First-principles data

MgZn6S6Se (space group R3m, #160) (-1% equibiaxial strain in (0001)) was studied in r²SCAN, where its strain along the (0001) plane normal equals 0.654 %. Rb2KAs (space group P63/mmc, #194) (+1% equibiaxial strain in (0001)) was studied in HSE, where its strain along the (0001) plane normal equals -0.440 %. Hg4Se3Te (space group R3m, #160) (-1% equibiaxial strain in (0001)) was studied in r²SCAN, where its strain along the (0001) plane normal equals 0.887 %. In2Al5Sb6As (space group R3m, #160) (-1.5% equibiaxial strain in (0001)) was studied in HSE, where its strain along the (0001) plane normal equals 0.811 %. Within r²SCAN, Li2MoF6 (space group P312, #149) (-0.5% equibiaxial strain in (0001)) is found to have a strain along the (0001) plane normal of 0.373 %. Within r²SCAN, Pb4STe3 (space group R-3m, #166) (+1.5% equibiaxial strain in (0001)) is found to have a strain along the (0001) plane normal of -1.556 %. Within HSE, 9R perovskite BaSiO3 (+1.5% equibiaxial strain in (0001)) is found to have a strain along the (0001) plane normal of -0.284 %. Within r²SCAN, HfMnC (space group P-62m, #189) (-2.4% equibiaxial strain in (0001)) is found to have a strain along the (0001) plane normal of 1.377 %. Within r2SCAN+rVV10, MoVTe4 (space group P-3m1, #164) (+1% equibiaxial strain in (0001)) is found to have a strain along the (0001) plane normal of -0.550 %. Within r²SCAN, YCuO3 (space group R-3c, #167) (+1.6% equibiaxial strain in (0001)) is found to have a strain along the (0001) plane normal of -1.457 %. Within HSE, CsInBiH (space group P3m1, #156) (+1% equibiaxial strain in (0001)) is found to have a strain along the (0001) plane normal of -0.847 %. Within r²SCAN, Hf3Ti3CoSeS (space group P-6, #174) (-0.8% equibiaxial strain in (0001)) is found to have a strain along the (0001) plane normal of 0.739 %. Within GGA-PBEsol, GdH3 (space group P63/mmc) (+2% biaxial strain in the (0001) plane) is found to have a strain along the (0001) plane normal of -0.418 %. Sb4S3 (space group R-3m, #166) (-2% equibiaxial strain in (0001)) was studied in r2SCAN+rVV10, where its strain along the (0001) plane normal equals 4.359 %. Within r2SCAN+rVV10, SnSi4C (space group P3m1, #156) (-2% equibiaxial strain in (0001)) is found to have a strain along the (0001) plane normal of 0.775 %. Hf2NiCu3AlGa (space group P3m1, #156) (+0.75% equibiaxial strain in (0001)) was studied in r²SCAN, where its strain along the (0001) plane normal equals -0.457 %.